Calculated properties

Task: estimate the r2SCAN result for aluminium phosphide (AlP) (space group Pbam).
Answer: mean atomic volume 20.9 A^3/atom

Q: What does HSE06 give for Sc2SnS5 (space group C2/m)?
A: The calculated min. direct gap is 2.31 eV.

Task: estimate the phonons at Γ and the response to a field (r2SCAN+rVV10) result for yttrium sesquitelluride (Y₂Te₃) (space group Immm) (temperature: 300, bands: hse06, carriers: electrons, doping: 19).
Answer: low-frequency dielectric constant used as input to AMSET 16.7 and effective polar phonon energy 23 meV

Q: What does r2SCAN give for CrZrV2O6 (space group Ibca) (remark: without scattering by spins)?
A: The r2SCAN phonon thermal conductivity in the a direction at room temperature from Boltzmann transport theory is 5.35 W m⁻¹ K⁻¹, the r2SCAN lattice thermal conductivity κL in the b direction at room temperature from the phonon Boltzmann equation is 5.25 W m⁻¹ K⁻¹, the lattice thermal conductivity along [001] at room temperature obtained by solving the BTE with r2SCAN force constants is 5.98 W m⁻¹ K⁻¹, the average lattice thermal conductivity κL at room temperature without isotope scattering (Boltzmann transport equation, r2SCAN) is 5.55 W m⁻¹ K⁻¹ and the κL along the highest-κ direction at room temperature (r2SCAN, BTE) is 5.98 W m⁻¹ K⁻¹.